{"formula": "bare Mo(110)", "case": "reaction Mo(CO)6 → Mo(CO)5* + CO* at a full inhibitor layer of ethanethiol (bound by EtSH → C2H5S* + ½ H2; 5.9 per nm²), less one molecule per cell,, 1.54 nm² cell", "xc": "optB88-vdW//r2SCAN+rVV10", "remark": "not checked against measurements; the inhibitors move aside, over an unknown barrier", "reaction energy (from the separated reactants to the adsorbed products) [eV]": -1.15}
{"formula": "amorphous Al2O3 film surface with an areal OH density of 7.2/nm²", "case": "reaction [C4H4N]* + MoO2Cl2 → Cl* + [C4H4N]MoO2Cl at a full inhibitor layer of pyrrole (bound by pyrrole + OH* → C4H4N* + H2O; 2.7 per nm²), less one molecule per cell,, 1.11 nm² surface unit cell", "xc": "optB88-vdW//r2SCAN+rVV10", "remark": "not checked against measurements; one patch of a glass that a learned potential made; the slab has a lower form", "reaction energy (from the separated reactants to the adsorbed products) [eV]": -0.02, "reaction energy (from the separated reactants to the separated products) [eV]": 0.40}
{"formula": "amorphous HfO2 film surface with an areal OH density of 6.7/nm²", "case": "reaction [C4H9S]* + HfI4 → I* + [C4H9S]HfI3 at a full inhibitor layer of butanethiol (bound by BuSH + OH* → C4H9S* + H2O; 3.3 per nm²), 1.19 nm² surface unit cell", "xc": "optB88-vdW//r2SCAN+rVV10", "remark": "not checked against measurements; in the adsorbed product the ligand only bridges to the surface; one patch of a glass that a learned potential made", "reaction energy (from the separated reactants to the adsorbed products) [eV]": -0.98}
{"formula": "bare Ru(0001)", "case": "reaction HfI4 → HfI4* (between the inhibitors) at a full inhibitor layer of butanal (bound by butanal → C4H7O* + ½ H2; 3.8 per nm²), 1.57 nm² cell", "xc": "rev-vdW-DF2//r2SCAN+rVV10", "remark": "not checked against measurements; the inhibitors move aside, over an unknown barrier", "reaction energy (from the separated reactants to the adsorbed products) [eV]": -2.14}
{"formula": "Co(0001) with 4.8 I/nm² on the terrace", "case": "etch step *CoI + *I → CoI2(g) (the Co is an adatom, and takes I from the terrace), surface unit cell of 0.84 nm²", "xc": "RPBE//r2SCAN+rVV10", "remark": "not checked against measurements; another form of the site takes a further ligand with no barrier; other bonds change too; the open-shell product is less sure", "reaction energy (to the separated products) [eV]": 1.17}
{"formula": "H/GaN(0001)", "case": "reaction H* + H* → H2(g) (recombinative desorption) at two neighbouring top atoms (In-H and Ga-H), 0.75 ML H coverage, 1.05 nm² surface cell", "xc": "HSE06-D3(BJ)//r2SCAN+rVV10", "remark": "not checked against measurements", "reaction energy (to the separated products) [eV]": 1.67, "reaction energy (to the adsorbed products, before desorption) [eV]": 1.44, "desorption energy of the gaseous product [eV]": 0.24}
{"formula": "Ir(CH2CHCH2)(CO)3* + O* → Ir(CO)3* + CH2CH(CH2)O* on Ir(111)", "xc": "RPBE//rev-vdW-DF2", "remark": "this method puts whole depositions too far uphill; a bond is so stretched that an adsorbate may be little more than its pieces; a ligand is bound by another atom than usual", "reaction energy (each species adsorbed separately) [eV]": -0.35}
{"formula": "otherwise H-terminated Si(001)-(2×1)", "case": "reaction Br* + H* → HBr(g) (recombinative desorption) at the two atoms of one dimer (Ge-Br and Ge-H), surface cell area 2.36 nm²", "xc": "ωB97M-V//r2SCAN+rVV10 with a CCSD(T) cluster correction", "remark": "not checked against measurements", "reaction energy (to the separated products) [eV]": 2.40, "reaction energy (to the adsorbed products, before desorption) [eV]": 2.04, "desorption energy of the gaseous product [eV]": 0.36}
{"formula": "surface step SiN(CH3)2* + H* → HN(CH3)2* + Si* over Si-terminated MoSi2(112) (tetragonal phase)", "xc": "optB88-vdW//rev-vdW-DF2", "remark": "not checked against measurements", "reaction energy (each species adsorbed separately) [eV]": 0.01}
{"formula": "CH3CH2CH2CH* → CH3CH2CH2C* + H* on Rh(211)", "xc": "rev-vdW-DF2", "remark": "not checked against measurements", "reaction energy (each species adsorbed separately) [eV]": -0.56}
{"formula": "OH-terminated a-WO3 (4.1 OH/nm²) as a model for tungsten native oxide", "case": "reaction [C5H13O2Si]* + Ru(tmm)(CO)3 → [C5H13O2Si]Ru(tmm)(CO)2* + CO (Ru(tmm)(CO)3 = tricarbonyl(trimethylenemethane)ruthenium) at a full inhibitor layer of trimethoxy(propyl)silane (bound by Si(nPr)(OMe)3 + H* → SiC5H13O2* + CH4O; 2.0 per nm²), 1.46 nm² surface unit cell", "xc": "optB88-vdW//r2SCAN+rVV10", "remark": "not checked against measurements; one patch of a glass that a learned potential made", "reaction energy (from the separated reactants to the adsorbed products) [eV]": 0.62, "reaction energy (from the separated reactants to the separated products) [eV]": 0.94}
{"formula": "the reaction iPr-amd* → CH3CH(CH2)NC(CH3)NCH(CH3)CH3* + H* on Co/Si-terminated CoSi(100)", "case": "iPr-amd: N,N'-diisopropylacetamidinate", "xc": "rev-vdW-DF2", "remark": "not checked against measurements", "reaction energy (each species adsorbed separately) [eV]": 0.05}
{"formula": "CH3C(N)CHO* → CH3C(CH)N* + O* on Cu(111)", "xc": "r2SCAN+rVV10//rev-vdW-DF2", "remark": "not checked against measurements", "reaction energy (each species adsorbed separately) [eV]": 0.64}
{"formula": "the reaction Ti(C2H4)(CH3)Cl2* → Ti(CH3)Cl2* + C2H4* on Al-terminated Al3Ti(110)", "xc": "r2SCAN+rVV10//rev-vdW-DF2", "remark": "this method puts whole depositions too far uphill; may include the slab's own magnetism", "reaction energy (each species adsorbed separately) [eV]": 0.43}
{"formula": "the reaction AlH(CH3)2F* + TiF3* → Al(CH3)2F* + TiHF3* on Al-terminated γ-TiAl(110)", "xc": "rev-vdW-DF2", "remark": "this method puts whole depositions too far uphill", "reaction energy (each species adsorbed separately) [eV]": -0.61}
{"formula": "Si3H8* + Br* → SiH3SiH2SiH2* + HBr* on Si-terminated tetragonal WSi2(112)", "xc": "optB88-vdW//rev-vdW-DF2", "remark": "not checked against measurements", "reaction energy (each species adsorbed separately) [eV]": 0.67}